At the hybrid DFT (HSE06) level, a W substitutional on Ga (W_Ga) in wurtzite GaN [P6₃mc, hexagonal] (charge +2, spin 1/2, about Cs symmetry, nucleus: W with 4 N at 1.91 to 1.94 Å, part of the defect and with the most spin) (remark: transition-metal guests' couplings missed their lab check; much of the isotropic part may be the PAW potential's error; the PAW potential made test molecules' isotropic parts too large; the orbital term is left out, and may be large; the isotropic part lacks core polarization; in a test radical the isotropic part was over 25% off the all-electron value) shows a ¹⁸³W A-tensor principal component with the smallest absolute value of -63.8 MHz, a ¹⁸³W hyperfine tensor principal value of intermediate magnitude of -135 MHz and a largest-magnitude principal value of the ¹⁸³W hyperfine tensor of -162 MHz.
At the hybrid DFT (HSE06) level, S on O's site next to W on Hf's site in monoclinic HfO2 [P21/c] (charge -1, spin 3/2, on the O site with 3 Hf at a mean 2.08 Å, about C1 symmetry, nucleus: W with 5 O at 2.02 to 2.20 Å and 1 S at 2.29 Å, part of the defect and with the most spin) (remark: transition-metal guests' couplings missed their lab check; much of the isotropic part may be the PAW potential's error; the PAW potential made test molecules' isotropic parts too large; the orbital term is left out, and may be large; the isotropic part lacks core polarization; in a test radical the isotropic part was over 25% off the all-electron value) shows a ¹⁸³W A-tensor principal component with the smallest absolute value of -134 MHz, a ¹⁸³W hyperfine tensor principal value of intermediate magnitude of -139 MHz and a largest-magnitude principal value of the ¹⁸³W hyperfine tensor of -139 MHz.